Simulation summary

PBEsol+DMFT predicts that MgMnNi4Au2N2 [I4/mmm, No. 139] (-3% biaxial strain in the (100) plane, other dimensions held) (remark: not the ground state) has a largest lasting moment of a d shell in the paramagnet of 3.294 μB and a largest instantaneous moment of a d shell of 3.495 μB. PBEsol+DMFT gives Sr2TiRuO6 [Fm-3m] a largest lasting moment of a d shell in the paramagnet of 1.524 μB and a largest instantaneous moment of a d shell of 1.974 μB. PBEsol+DMFT gives Ti4Si3Ge [Cmmm, No. 65] a largest lasting moment of a d shell in the paramagnet of 0.115 μB, a largest instantaneous moment of a d shell of 1.617 μB and a mass enhancement of the quasiparticles of 1.145. PBEsol+DMFT predicts that Hf2MoIn [P4/mmm, No. 123] (at 6 GPa) has a largest lasting moment of a d shell in the paramagnet of 0.050 μB, a largest instantaneous moment of a d shell of 1.674 μB and a mass enhancement of the quasiparticles of 1.041. PBEsol+DMFT predicts that Ti2InC [P63/mmc, No. 194] has a largest lasting moment of a d shell in the paramagnet of 0.069 μB, a largest instantaneous moment of a d shell of 1.557 μB and a mass enhancement of the quasiparticles of 1.112. PBEsol+DMFT gives PtNiAl2 [Fm-3m, No. 225] a largest lasting moment of a d shell in the paramagnet of 0.059 μB, a largest instantaneous moment of a d shell of 0.925 μB and a mass enhancement of the quasiparticles of 1.130. PBEsol+DMFT gives A15 V3Sn [Pm-3n] a largest lasting moment of a d shell in the paramagnet of 0.401 μB, a largest instantaneous moment of a d shell of 1.959 μB and a mass enhancement of the quasiparticles of 1.435. PBEsol+DMFT gives Hf2CrMn3 [R-3m, No. 166] (+1.5% uniaxial strain along [1-100]) a largest lasting moment of a d shell in the paramagnet of 1.267 μB, a largest instantaneous moment of a d shell of 2.444 μB and a mass enhancement of the quasiparticles of 2.326.